Computed values

formula, symmetry, case, method, result
Cu2O, Pn-3m, -1.2% biaxial strain in the (111) plane, SevenNet-0+D3(BJ) (machine-learned potential), strain energy E_s -1.081 meV atom⁻¹; mean in-plane stress σ_∥ (positive = tensile) 1.145 GPa
LuYAl2O6, "R32, No. 155", "biaxial ε_∥ = +1%, (0001) plane", PET-MAD-S 1.6+D3(BJ) (machine-learned potential), strain energy E_s 3.100 meV atom⁻¹; mean in-plane stress σ_∥ (positive = tensile) 4.997 GPa
Bi2Se, P-3m1, -2.4% biaxial strain in the (10-10) plane, GGA-PBEsol, strain energy E_s 5.062 meV atom⁻¹; mean in-plane stress σ_∥ (positive = tensile) -0.209 GPa
TiSnS4, -, "sheet, +2% biaxial strain in its plane", GGA-PBE, strain energy E_s 6.453 meV atom⁻¹; mean normal membrane stress (tension positive) 1.537 N/m
sphalerite (zinc sulphide), -, "biaxial ε_∥ = +0.5%, (111) plane", r²SCAN, strain energy E_s 0.411 meV atom⁻¹; mean in-plane stress σ_∥ (positive = tensile) 0.782 GPa
RuCo2NiSi8, Pmmm, +3.6% shear strain between [010] and [100], PET-OMat-S (machine-learned potential), strain energy E_s 3.528 meV atom⁻¹; shear stress τ 2.318 GPa
Bi2Sb4Se2Te7, "C2/m, No. 12", +2.4% uniaxial deformation along [010], PBE+D3(BJ), "strain energy E_s 2.780 meV atom⁻¹; uniaxial stress (+ tensile, − compressive) 1.231 GPa"
RuIn3, "P42/mnm, No. 136", "biaxial ε_∥ = +3.6%, (001) plane", r²SCAN, strain energy E_s 24.52 meV atom⁻¹; mean in-plane stress σ_∥ (positive = tensile) 4.676 GPa